* Ti5Te4 in I4/m, no. 87, Ga_{Ti} center (12-fold site), 1 out of 15: r2SCAN density of states within about 0.4 eV of the Fermi level 0.752 states/eV per atom
* Nb5Se4 in I4/m, Pt substituting for Nb (12-fold site), 10% Pt: GFN1-xTB (tight binding) density of states within about 0.4 eV of the Fermi level 1.432 states/eV per atom
* Sc5Bi3S in P6_3/mcm, no. 193: r2SCAN+D3(BJ)-ATM density of states within about 0.4 eV of the Fermi level 0.731 states/eV per atom
* VIrCoAl in F-43m, no. 216, Vac_{Al}[0] center, supercell of 32 atoms: r2SCAN density of states within about 0.4 eV of the Fermi level 0.429 states/eV per atom, net spin moment of the cell 12.99 μB, largest spin moment on one atom 1.523 μB
* Ti2RhCo5 in I4/mmm, no. 139, Al_{Co} center (next to 8 Co and 4 Ti), 1 out of 20: r2SCAN density of states within about 0.4 eV of the Fermi level 0.733 states/eV per atom, spin polarisation near the Fermi level -78.83 %, largest spin moment on one atom 1.465 μB
* SnGe13 in P1, no. 1: LDA density of states within about 0.4 eV of the Fermi level 0.055 states/eV per atom
* Hf2IrSi2 in C2/m, no. 12, Bi_{Si} center, 1 out of 12: HSEsol density of states within about 0.4 eV of the Fermi level 0.257 states/eV per atom
* Ru3PtPd2Si3 in Pm, Zn substituting for Pt, 1 in 4: HSE12s density of states within about 0.4 eV of the Fermi level 0.443 states/eV per atom
* Rh4Al in I4/m, no. 87, Sn_{Al} center, 25% Sn-doped: vdW-DF-cx density of states within about 0.4 eV of the Fermi level 1.004 states/eV per atom
* AuCu3-type YTl3 in Pm-3m: WC density of states within about 0.4 eV of the Fermi level 0.474 states/eV per atom
* CaCu3S3 in R-3, no. 148: PBEsol density of states within about 0.4 eV of the Fermi level 0.622 states/eV per atom
* Ti5Ge3 in P63/mcm, Pt substituting for Ti (8-fold site), 1 in 20: PBEsol density of states within about 0.4 eV of the Fermi level 0.789 states/eV per atom
* SnGe6Si in R3, neutral Sn vacancy, 32-atom cell: r2SCAN density of states within about 0.4 eV of the Fermi level 0.244 states/eV per atom
* Fe2CoPd9 in P4/mmm, Ni substituting for Co, 1 in 4: r2SCAN+rVV10 (remark: doubtful: the run may have ended in a false, metastable or unconverged electronic or spin state) density of states within about 0.4 eV of the Fermi level 0.736 states/eV per atom, spin polarisation near the Fermi level -41.89 %
* Zr3Ti4As4 in Immm, no. 71, Ti_{As}[0] center (9-fold site), supercell of 33 atoms: r2SCAN+D3(BJ) density of states within about 0.4 eV of the Fermi level 0.659 states/eV per atom
* Mg6Sn5Bi in Immm: LDA density of states within about 0.4 eV of the Fermi level 0.429 states/eV per atom